First-principles data

Q: What does r2SCAN give for Ag6F12La (space group R-3)?
A: The mean atoms-in-molecules (AIM) basin volume for Ag is 17.7 Å³, the mean atoms-in-molecules (AIM) basin volume for La is 19.1 Å³ and the mean atoms-in-molecules (AIM) basin volume for F is 14.6 Å³.

Task: estimate the r²SCAN+U result for vanadium dioxide (VO2) (space group C2/m).
Answer: mean atoms-in-molecules (AIM) basin volume for V 7.0 Å³ and mean atoms-in-molecules (AIM) basin volume for O 13.5 Å³

Task: estimate the r²SCAN+rVV10 result for AcAgSeTe (space group R-3m).
Answer: mean atoms-in-molecules (AIM) basin volume for Ag 24.1 Å³, mean atoms-in-molecules (AIM) basin volume for Ac 26.0 Å³, mean atoms-in-molecules (AIM) basin volume for Te 38.9 Å³ and mean atoms-in-molecules (AIM) basin volume for Se 35.6 Å³

Q: What does r2SCAN give for Zr2MoB2 (space group P4/mbm)?
A: The mean atoms-in-molecules (AIM) basin volume for Zr is 12.7 Å³, the mean atoms-in-molecules (AIM) basin volume for Mo is 18.3 Å³ and the mean atoms-in-molecules (AIM) basin volume for B is 12.5 Å³.

Q: What does r2SCAN give for Mg4RhZn (space group I4/mcm)?
A: The mean atoms-in-molecules (AIM) basin volume for Mg is 9.3 Å³, the mean atoms-in-molecules (AIM) basin volume for Rh is 43.6 Å³ and the mean atoms-in-molecules (AIM) basin volume for Zn is 33.5 Å³.

Task: estimate the r2SCAN result for Rh4Si5 (space group P21/m).
Answer: mean atoms-in-molecules (AIM) basin volume for Rh 17.6 Å³ and mean atoms-in-molecules (AIM) basin volume for Si 11.4 Å³

Q: What does r²SCAN+rVV10 give for C17H16BrClN2Pt (space group P-1)?
A: The mean atoms-in-molecules (AIM) basin volume for N is 11.4 Å³, the mean atoms-in-molecules (AIM) basin volume for H is 6.3 Å³, the mean atoms-in-molecules (AIM) basin volume for Pt is 21.5 Å³, the mean atoms-in-molecules (AIM) basin volume for C is 10.4 Å³, the mean atoms-in-molecules (AIM) basin volume for Br is 39.4 Å³ and the mean atoms-in-molecules (AIM) basin volume for Cl is 32.3 Å³.

Q: What does r2SCAN give for MgRu2Si (space group Cmcm)?
A: The mean atoms-in-molecules (AIM) basin volume for Mg is 5.2 Å³, the mean atoms-in-molecules (AIM) basin volume for Ru is 20.4 Å³ and the mean atoms-in-molecules (AIM) basin volume for Si is 10.6 Å³.

Task: estimate the r²SCAN+U result for C3Na4NpO11 (space group Cc).
Answer: mean atoms-in-molecules (AIM) basin volume for Na 8.8 Å³, mean atoms-in-molecules (AIM) basin volume for Np 14.0 Å³, mean atoms-in-molecules (AIM) basin volume for C 3.1 Å³ and mean atoms-in-molecules (AIM) basin volume for O 16.0 Å³

Task: estimate the r2SCAN result for Al2O8Sr3Ti (space group P-3m1).
Answer: mean atoms-in-molecules (AIM) basin volume for Sr 16.3 Å³, mean atoms-in-molecules (AIM) basin volume for Al 3.5 Å³, mean atoms-in-molecules (AIM) basin volume for Ti 6.7 Å³ and mean atoms-in-molecules (AIM) basin volume for O 15.0 Å³

Task: estimate the r2SCAN result for La4Pd15Sc (space group P4/mmm).
Answer: mean atoms-in-molecules (AIM) basin volume for La 18.0 Å³, mean atoms-in-molecules (AIM) basin volume for Sc 10.2 Å³ and mean atoms-in-molecules (AIM) basin volume for Pd 18.5 Å³

Task: estimate the r2SCAN result for Ga3Os (space group P42/mnm).
Answer: mean atoms-in-molecules (AIM) basin volume for Os 21.5 Å³ and mean atoms-in-molecules (AIM) basin volume for Ga 16.6 Å³

Task: estimate the r²SCAN+rVV10 result for BF4H5O2 (space group P21/c).
Answer: mean atoms-in-molecules (AIM) basin volume for H 1.5 Å³, mean atoms-in-molecules (AIM) basin volume for B 1.0 Å³, mean atoms-in-molecules (AIM) basin volume for O 16.9 Å³ and mean atoms-in-molecules (AIM) basin volume for F 15.2 Å³

Task: estimate the r2SCAN result for cesium pentafluoroaluminate (Cs2AlF5) (space group Pmn21).
Answer: mean atoms-in-molecules (AIM) basin volume for Cs 34.8 Å³, mean atoms-in-molecules (AIM) basin volume for Al 3.1 Å³ and mean atoms-in-molecules (AIM) basin volume for F 15.6 Å³

Task: estimate the r²SCAN+rVV10 result for Br3LaNTb (space group C2/m).
Answer: mean atoms-in-molecules (AIM) basin volume for La 20.9 Å³, mean atoms-in-molecules (AIM) basin volume for Tb 16.4 Å³, mean atoms-in-molecules (AIM) basin volume for N 17.8 Å³ and mean atoms-in-molecules (AIM) basin volume for Br 35.9 Å³

Q: What does r2SCAN give for GdO12P4Tl (space group C2/c)?
A: The mean atoms-in-molecules (AIM) basin volume for Tl is 30.2 Å³, the mean atoms-in-molecules (AIM) basin volume for Gd is 14.0 Å³, the mean atoms-in-molecules (AIM) basin volume for P is 2.9 Å³ and the mean atoms-in-molecules (AIM) basin volume for O is 15.7 Å³.